Compound & Space group & Theory & Remark & Energy of mixing from U4B3C5 and Ce4B3C5 in the Pmm2 structure [meV/atom] \\
\hline
orthorhombic CeU3B3C5 & Pmm2 & PBEsol & doubtful: the cell and its end members may not have kept one structure & 11.09 \\